PBEsol ΔSCF on r²SCAN geometries gives Nb on W's site next to a vacancy of W in 2H-WS2 [P63/mmc] (2H polytype, at the measured lattice, charge -1, atom: Nb with 6 S at 2.40 to 2.47 Å and 1 W at 3.04 Å, part of the defect) (remark: such values missed their lab check, which had only other elements; less sure, as charge may have moved towards the hole) a Nb 3d XPS chemical shift vs. Nb on the W site (q = -1) of 0.33 eV.
HSE06 ΔSCF on r²SCAN geometries gives Nb on Zr's site next to Si on Zr's site in monoclinic ZrO2 [P21/c] (charge +1, atom: Nb with 7 O at 1.93 to 2.26 Å, part of the defect) (remark: such values missed their lab check, which had only other elements) a Nb 3d XPS chemical shift vs. Nb on the Zr site (q = +1) of -0.38 eV.